DFT results

- Cs2GaH4I (I-42m): DFT-HSE06 calculated VBM–CBM gap 5.06 eV